| Crystal | Symmetry | Method | Remark | Result |
|---|---|---|---|---|
| La3AgSnS7 | P63 | r2SCAN meta-GGA | signs depend on the cell's orientation | piezo constant e14 -0.07 C/m2; piezo constant e15 -0.13 C/m2; piezo constant e31 -0.34 C/m2; piezo constant e33 1.13 C/m2 |
| monoclinic Al<sub>10</sub>Si<sub>2</sub>O<sub>19</sub> | Pm | r2SCAN meta-GGA | signs depend on the cell's orientation | piezo constant e11 0.12 C/m2; piezo constant e12 0.06 C/m2; piezo constant e13 -0.09 C/m2; piezo constant e15 0.00 C/m2; piezo constant e24 -0.16 C/m2; piezo constant e26 0.07 C/m2 |
| tetragonal BeCdGe<sub>2</sub>As<sub>4</sub> | I-4 | r2SCAN meta-GGA | signs depend on the cell's orientation | piezo constant e14 0.08 C/m2; piezo constant e15 0.02 C/m2; piezo constant e31 0.05 C/m2; piezo constant e36 0.17 C/m2 |
| trigonal Sc<sub>2</sub>TeO<sub>6</sub> | P321 | r2SCAN meta-GGA | signs depend on the cell's orientation | piezo constant e11 0.17 C/m2; piezo constant e14 0.02 C/m2 |
| Ba3Y4O9 | R32 | r2SCAN meta-GGA | signs depend on the cell's orientation | piezo constant e11 -0.05 C/m2; piezo constant e14 0.19 C/m2 |
| SrZnOS | P63mc | r2SCAN meta-GGA | signs depend on the cell's orientation | piezo constant e15 0.43 C/m2; piezo constant e31 0.43 C/m2; piezo constant e33 -0.35 C/m2 |
| SNAS (Sr<sub>3</sub>Al<sub>3</sub>NbSi<sub>2</sub>O<sub>14</sub>) | - | r2SCAN meta-GGA | signs depend on the cell's orientation | piezo constant e11 -0.44 C/m2; piezo constant e14 0.02 C/m2 |
| tetragonal BaNbO<sub>2</sub>N | P4mm | r2SCAN meta-GGA | signs depend on the cell's orientation | piezo constant e15 -2.15 C/m2; piezo constant e31 -0.43 C/m2; piezo constant e33 -2.77 C/m2 |
| triclinic ordered Ge<sub>0.1875</sub>Si<sub>0.8125</sub> | P1 | r2SCAN meta-GGA | signs depend on the cell's orientation | piezo constant e31 0.00 C/m2; piezo constant e32 0.00 C/m2; piezo constant e33 0.00 C/m2; piezo constant e34 0.00 C/m2; piezo constant e35 0.00 C/m2; piezo constant e36 0.00 C/m2 |
| rhombohedral Sr<sub>3</sub>Sc<sub>4</sub>O<sub>9</sub> | R3 | r2SCAN meta-GGA | signs depend on the cell's orientation | piezo constant e11 -0.11 C/m2; piezo constant e14 0.23 C/m2; piezo constant e15 -0.14 C/m2; piezo constant e22 0.02 C/m2; piezo constant e31 -0.03 C/m2; piezo constant e33 -3.14 C/m2 |
| triclinic La<sub>3</sub>Y<sub>13</sub>O<sub>24</sub> | P1 | r2SCAN meta-GGA | signs depend on the cell's orientation | piezo constant e11 0.09 C/m2; piezo constant e12 -0.01 C/m2; piezo constant e13 0.03 C/m2; piezo constant e14 -0.03 C/m2; piezo constant e15 -0.02 C/m2; piezo constant e16 0.02 C/m2 |
| tetragonal La<sub>2</sub>Cu<sub>2</sub>O<sub>2</sub>SeS | P4mm | r2SCAN meta-GGA | signs depend on the cell's orientation | piezo constant e15 0.14 C/m2; piezo constant e31 0.13 C/m2; piezo constant e33 0.14 C/m2 |
| orthorhombic LaGaOS<sub>2</sub> | Pca2<sub>1</sub> | r2SCAN meta-GGA | signs depend on the cell's orientation | piezo constant e15 0.02 C/m2; piezo constant e24 0.12 C/m2; piezo constant e31 0.12 C/m2; piezo constant e32 0.10 C/m2; piezo constant e33 -0.08 C/m2 |
| monoclinic InGaTe<sub>3</sub> | Cc | r²SCAN+rVV10 and r²SCAN | signs depend on the cell's orientation | piezo constant e31 -0.09 C/m2; piezo constant e32 -0.08 C/m2; piezo constant e33 0.02 C/m2; piezo constant e35 0.02 C/m2 |
| tetragonal ordered Cd<sub>0.5</sub>Zn<sub>0.5</sub>S | P-4m2 | r2SCAN meta-GGA | signs depend on the cell's orientation | piezo constant e15 -0.26 C/m2; piezo constant e31 -0.19 C/m2 |
| orthorhombic Sr<sub>3</sub>WN<sub>4</sub> | Pmn2<sub>1</sub> | r2SCAN meta-GGA | signs depend on the cell's orientation | piezo constant e15 0.27 C/m2; piezo constant e24 0.24 C/m2; piezo constant e31 0.51 C/m2; piezo constant e32 0.54 C/m2; piezo constant e33 -1.26 C/m2 |